Computed values

CaMgLaAg (P4mm); DFT (r2SCAN); volume 28.8 Å³/atom
AlSe (Fm-3m); DFT-LDA; formation energy -0.49 eV/atom
Zr2TiSn (P4/mmm); DFT (r2SCAN); density 6.956 g/cm³; mean distance to the nearest neighbour 3.053 Å; mean distance from Ti to its 12 nearest neighbours 3.089 Å; mean distance from Zr to its 12 nearest neighbours 3.089 Å
YPtAs (P63mc); DFT (r2SCAN) (remark: without LO-TO splitting); highest zone-center phonon 216 cm-1
ScAl3Ga2N6 (P3m1); DFT (PBEsol); formation energy -1.17 eV/atom
FeP (I41md); HSEsol (remark: doubtful; without LO-TO splitting); highest zone-center phonon 414 cm-1
CaZnOS (P63mc), +1.5% uniaxial strain along [11-20]; MACE-MPA-0 (machine-learned potential); volume 17.8 Å³/atom
Ti3WAl2 (P4/mmm); DFT (r2SCAN); volume 16.1 Å³/atom
TiWPtAl5 (Pmm2); DFT (r2SCAN); volume 15.1 Å³/atom
SiC3N4 (Pm); DFT (r2SCAN); formation energy 0.24 eV/atom
monoclinic AlNbO4 (C2/m); B3PW91; theoretical band gap 5.41 eV
PdP2 (C2/c); DFT (r2SCAN); mean distance from the P site to its 4 nearest neighbours 2.284 Å
Y2Ir2Cu (Immm); MACE-MPA-0 (machine-learned potential); formation energy -0.67 eV/atom
Ga2Al3N5 (R3m); DFT (PBEsol); bulk modulus 196 GPa
Pb2MgS3 (P-3m1); PET-OMat-S (machine-learned potential); elastic constant C44 41.50 GPa; Poisson's ratio (Hill average) 0.280; longitudinal speed of sound in a polycrystal 3.946 km/s; transverse speed of sound in a polycrystal 2.182 km/s; elastic Debye temperature 251.4 K
SrAgCuZn (R3m); PET-OMAD-S (machine-learned potential); shear modulus (Hill average) 20.77 GPa; Young's modulus (Hill average) 53.95 GPa; elastic constant C11 100.9 GPa; elastic constant C12 45.03 GPa; elastic constant C13 19.53 GPa; elastic constant C33 57.58 GPa